Simulation summary

r2SCAN+D3(BJ) run on C₄H₁₂I₆O₄Ta₂ [P1̄, triclinic], using the C₄H₁₂Br₆O₄Ta₂ cell parameters finished: calculated band gap = 1.68 eV
AM05 run on CuGa₂PS₂ [I4̄m2, tetragonal], +3% [001] uniaxial strain finished: calculated band gap = 0.52 eV